{"formula": "tetragonal BaTiO3", "sg": "P4mm", "case": "-0.5% biaxial strain in the (001) plane", "xc": "PW91", "theoretical smallest direct gap [eV]": 2.337, "experiment": "unstrained BaTiO3 (P4mm): smallest direct gap = 3.05 eV (298 K, optical absorption)"}
{"formula": "Zn2SeTe", "sg": "Pm", "case": "-2.25% biaxial strain in the (001) plane", "xc": "PET-OMat-S+D3(BJ) (machine-learned potential)", "volume [Å³/atom]": 24.6}
{"formula": "Ca6SnGeO2", "sg": "P4/mmm", "xc": "PBEsol", "lattice constant a [Å]": 6.681, "lattice constant c [Å]": 4.717, "density [g/cm³]": 3.658, "mean distance to the nearest neighbour [Å]": 2.554, "shortest distance from Ge to its first shell of neighbours [Å]": 3.314, "longest distance from Ge to its first shell of neighbours [Å]": 3.340}
{"formula": "orthorhombic NbP2Ta", "sg": "Imm2", "case": "under biaxial strain of -1.6% in the (001) plane", "xc": "SevenNet-l3i5 (machine-learned potential)", "energy relative to the unstrained cell [meV/atom]": 9.531, "mean in-plane stress, positive in tension [GPa]": -5.933}
{"formula": "tetragonal Ba2BiO6Ta", "sg": "P4/mmm", "case": "at 8 GPa", "xc": "LDA", "density of states within about 0.2 eV of the Fermi level [states/eV per atom]": 0.115}
{"formula": "tetragonal HgNa2O2", "sg": "I4/mmm", "xc": "WC", "remark": "doubtful", "hole mass (harmonic mean over directions) [m_e]": 1.905}
{"formula": "tetragonal O2PbSSn", "sg": "P4/mmm", "case": "keeping the BaSnO2S lattice", "xc": "r2SCAN", "remark": "doubtful", "density of states within about 0.2 eV of the Fermi level [states/eV per atom]": 0.055}
{"formula": "trigonal AsIn3P2", "sg": "P3m1", "xc": "r2SCAN", "remark": "without LO-TO splitting", "highest zone-center phonon [cm-1]": 327}
{"formula": "triclinic GeS3SeSn", "sg": "P1", "case": "ε_[001] = -1.5%, uniaxial", "xc": "SevenNet-0 (machine-learned potential)", "volume [Å³/atom]": 28.6}
{"formula": "orthorhombic NbSi6Ti2", "sg": "C222", "case": "uniaxially strained by +1.5% along [010], zero transverse strain", "xc": "PBEsol", "density of states within about 0.2 eV of the Fermi level [states/eV per atom]": 0.313}
{"formula": "trigonal C8PbSi7", "sg": "P3m1", "case": "at 5 GPa", "xc": "PET-OMat-S (machine-learned potential)", "volume [Å³/atom]": 11.1}
{"formula": "rhombohedral Cs4F12Ni3Pb", "sg": "R-3m", "xc": "PBE+U", "formation energy [eV/atom]": -2.69}